DFT results

K3O(NO2) (I4cm, #108)
functional: an optimally tuned hybrid
calculated E_gap: 1.99 eV

Mn31WN32 (I4/mmm, #139)
functional: r2SCAN
density ρ: 6.50 g/cm3
decomposition energy (negative if stable): 22 meV/atom
cohesive energy: 4.65 eV/atom
electronic density of states at the Fermi level N(E_F): 0.29 per eV per atom